CoNiSi2 (Pmn21), +3.38% shear strain between [001] and [010] by PBE -> density of states within about 0.2 eV of the Fermi level 0.325 states/eV per atom
EuGaLi (P6_3mc) by PBE+U -> energy of formation -0.25 eV per atom
Al2As5In3 (Cm), -0.75% biaxial strain in the (001) plane by PBEsol -> volume 25.7 Å³ per atom
As4Au4Co4LaY (Pm), +1% uniaxial strain along [100] by PBEsol -> lattice constant a 7.574 Å, lattice constant b 3.740 Å, lattice constant c 8.350 Å, density 10.96 g/cm³, mean distance to the nearest neighbour 2.497 Å, shortest distance from La to its first shell of neighbours 3.014 Å
GaO3Sc (R32), +2.4% biaxial strain in the (0001) plane, other dimensions held by B3LYP+D3(BJ) -> calculated band gap 5.19 eV
gamma AlTi by PW91 (remark: without LO-TO splitting) -> top optical phonon 298 cm⁻¹
In2PI (P3m1), at 1.5 GPa by LDA -> density of states within about 0.4 eV of the Fermi level 0.226 states/eV per atom
GeSn7 (P-43m), +1.6% uniaxial strain along [110] by r2SCAN -> density of states within about 0.2 eV of the Fermi level 0.057 states/eV per atom, energy relative to the unstrained cell 1.693 meV/atom, uniaxial stress, positive in tension 1.068 GPa